{"formula": "Sn3CuAu2(11-20) surface", "sg": "No. 167", "case": "11.1 Å slab", "xc": "DFT-PBEsol", "avg. NN distance r_NN [Å]": 2.663, "film thickness measured between the outermost atomic centers [Å]": 9.560, "min. internuclear distance [Å]": 2.599}
{"formula": "MoTaC2", "sg": "No. 187", "case": "C-site O, substitution level 1/24", "xc": "DFT-r2SCAN", "substitutional energy [eV]": -3.94}